Calculated properties

compound; symmetry; system; functional; remark; result
m-HfO2; -; point defect Ru(Hf), spin-1/2 center with charge -1 and roughly C1 symmetry; PBEsol on HSE06 geometries; -; "total spin population on the Hf atoms 0.01 electrons; total spin population on the O atoms 0.18 electrons; total spin population on the Ru atoms 0.80 electrons"
tetragonal HfSiO4; I41/amd, no. 141; point defect V(Si), charge state -2, total spin 1, approximate point group C2; PBEsol on HSE06 geometries; this charge is never the stable one; "total spin population on the Hf atoms -0.01 electrons; total spin population on the O atoms 1.98 electrons; total spin population on the Si atoms 0.02 electrons"
monoclinic ZrHfO4; Pc, no. 7; point defect V(Hf), polar orthorhombic, layer-by-layer Hf/Zr ordering on (001), defect charge -3, total spin 1/2, defect point group ≈ C1; r2SCAN on HSE06 geometries; this charge is never the stable one; "total spin population on the Hf atoms -0.01 electrons; total spin population on the O atoms 1.02 electrons; total spin population on the Zr atoms 0.00 electrons"